Calculated properties

* Mg₂N₄SiSn (I4̄, #82), -1.5% (001) biaxial strain: PBEsol+D3 computed minimum direct band gap 2.531 eV
* FeSbTe (P2₁/c, #14): DFT-PBEsol computed minimum direct band gap 0.462 eV
* GeSb₂Te₄, two-dimensional crystal, uniaxial strain of +2% parallel to the shortest primitive vector, no Poisson relaxation: DFT-PBEsol computed minimum direct band gap 0.454 eV
* Au₄Br₈Li₃Na (R3̄m, #166), -1.2% (0001) biaxial strain: r²SCANh computed minimum direct band gap 3.870 eV
* C₃₄H₄₄ (P1̄, #2), under 0.5 GPa pressure: rVV10 (remark: doubtful: the cell isn't fully relaxed) computed minimum direct band gap 1.438 eV
* HfO₈Ti₂Zr (Cm, #8): DFT-HSE06 computed minimum direct band gap 4.544 eV
* rock-salt NaCl (Fm-3m): HSE06@PBE computed minimum direct band gap 6.492 eV [experiment: band gap 8.8 eV (single crystal, approximate, from Wannier-Mott exciton series limit)]
* F₄O₂Rb₂Te (I4/m, #87), -2.25% uniaxial strain parallel to [100]: DD-r²SCANH computed minimum direct band gap 8.720 eV, median energy of optical excitations 19.05 eV
* Cs₂PbTe₂ (Ibam, #72), -1.2% (001) biaxial strain: DFT-r2SCAN computed minimum direct band gap 2.001 eV
* Cl₆Mo (P3̄1m, #162): evGW@r²SCAN computed minimum direct band gap 2.837 eV
* Ag₄In₄S₃Se₅ (P1, #1), -1% (001) biaxial strain: DFT-HSE06 computed minimum direct band gap 1.350 eV, E(ε) − E(0) 1.184 meV/atom, avg. in-plane stress (+ = tension) -0.682 GPa
* C4H10N4O2 (P-1), at 1 GPa: r²SCAN0 (remark: doubtful: the cells may differ in a second way, such as a distortion that only some of them made, so their differences needn't come from the stated change) computed minimum direct band gap 7.549 eV